Simulation summary

With PBEsol on HSE06 geometries, we obtain for the point defect Nb_Si in diamond cubic elemental silicon (net charge -1, total spin 1, approximate point group Td) an integrated spin density summed over all Nb sites of 1.12 electrons and an integrated spin density summed over all Si sites of 0.88 electrons.